First-principles data

Sn4Ag2HfCa (P4/mmm, #123)
functional: PBE
remark: doubtful: it includes the strain energy of another functional's geometry
formation energy: -0.2 eV per atom

Ga8FeGd2 (P4/mmm, #123)
functional: PBE+U
formation energy: -0.4 eV per atom

YScO3 (R-3c)
functional: PBEsol
formation energy: -3.6 eV per atom

AlGa2PAs2 (Cm, #8)
functional: vdW-DF-cx
formation energy: -0.4 eV per atom

BiSb3Se3Te3 (R3m, #160)
functional: rev-vdW-DF2
remark: doubtful: it includes the strain energy of another functional's geometry
formation energy: -0.2 eV per atom

Sn2Ge5C (P3m1, #156)
functional: MACE-MPA-0 (machine-learned potential)
formation energy: 0.3 eV per atom

Ti2PbSrO6 (I-42m, #121)
functional: r2SCAN+rVV10
remark: doubtful: it includes the strain energy of another functional's geometry
formation energy: -3.1 eV per atom

ordered Ge0.5Sn2.5N4 (Pm, #6)
functional: PBE
formation energy: 0.3 eV per atom

NbBiSe4 (P-6m2, #187)
functional: PBE+D3(BJ)
formation energy: -0.3 eV per atom

Nb2PdS6 (C2/m, #12)
functional: LDA
formation energy: -1.1 eV per atom

CoMoGe (P-62m, #189)
functional: PET-OMat-S (machine-learned potential)
formation energy: -0.1 eV per atom

AlHf4N3 (P63/mmc, #194)
functional: SevenNet-l3i5 (machine-learned potential)
formation energy: -1.5 eV per atom